Computed values

Crystal; Case; Theory; Remark; Si 2p3/2 binding energy (referenced to the vacuum level of the adsorbate-free surface, calibrated to one measured line) [eV]; Si 2p3/2 BE shift from the substrate signal [eV]
Si(100)-(2×1), with one OH and one H on each dimer, and every OH on the same side of the row; "surface Si atom (bonded to O and 2 Si, and to O of the adsorbate; 1.4 Å below the adsorbate-free surface's top heavy atom) beside reacted benzaldehyde (inserted into a surface Si-Si bond), coverage 0.85 per nm²"; PBEsol ΔSCF on r2SCAN+rVV10 geometries; "its lab check passed, but had no case like this; other products may be lower"; 105.18; 1.47